First-principles data

Calculations on tetragonal MgGa (I4_1/a) with Meep, on r²SCAN yield a wire-grid polarizer extinction ratio at 365 nm of 30.4 dB and a wire-grid transmittance T at λ = 365 nm of 80 %.
With Meep, on r²SCAN+rVV10, we obtain for orthorhombic Cu2SnTe2Se (Imm2) a wire-grid polarizer extinction ratio at 365 nm of 22.0 dB and a wire-grid transmittance T at λ = 365 nm of 68 %.
With Meep, on r²SCAN+U with the gap of HSE06, we obtain for β-Cu2V2O7 (C2/c) a wire-grid polarizer extinction ratio at 365 nm of 0.1 dB and a wire-grid transmittance T at λ = 365 nm of 96 %.
With Meep, on r²SCAN with the gap of HSE06, we obtain for monoclinic Ag2CdSnSe3S (Cm) a wire-grid polarizer extinction ratio at 365 nm of 7.5 dB and a wire-grid transmittance T at λ = 365 nm of 82 %.
Calculations on orthorhombic Pd3InSn (Cmcm) with Meep, on r²SCAN yield a wire-grid polarizer extinction ratio at 365 nm of 18.0 dB and a wire-grid transmittance T at λ = 365 nm of 64 %.
With Meep, on r²SCAN+rVV10, we obtain for tetragonal Ba4Bi2I (I-42d) a wire-grid polarizer extinction ratio at 365 nm of 18.7 dB and a wire-grid transmittance T at λ = 365 nm of 69 %.
Calculations on YCu4Si2 (Cmmm) with Meep, on r²SCAN yield a wire-grid polarizer extinction ratio at 365 nm of 26.2 dB and a wire-grid transmittance T at λ = 365 nm of 65 %.
With Meep, on r²SCAN, we obtain for Ta2MnAl3 (R-3m) a wire-grid polarizer extinction ratio at 365 nm of 30.6 dB and a wire-grid transmittance T at λ = 365 nm of 65 %.
With Meep, on r²SCAN, we obtain for orthorhombic Cu3SiS4 (Pmn2_1) a wire-grid polarizer extinction ratio at 365 nm of 3.8 dB and a wire-grid transmittance T at λ = 365 nm of 91 %.
With Meep, on r²SCAN+U with the gap of HSE06, we obtain for monoclinic Fe4Ti2O9 (Cc) a wire-grid polarizer extinction ratio at 365 nm of 6.3 dB and a wire-grid transmittance T at λ = 365 nm of 83 %.
Calculations on hexagonal Lu6CoBi2 (P-62m) (gap: HSE06, wavelength: 365, period: 100, width: 30, height: 150) with Meep, on PBEsol yield a wire-grid polarizer extinction ratio at 365 nm of 30.5 dB and a wire-grid transmittance T at λ = 365 nm of 65 %.
With Meep, on r²SCAN, we obtain for monoclinic BaAu2Bi2 (P2_1/m) a wire-grid polarizer extinction ratio at 365 nm of 26.0 dB and a wire-grid transmittance T at λ = 365 nm of 66 %.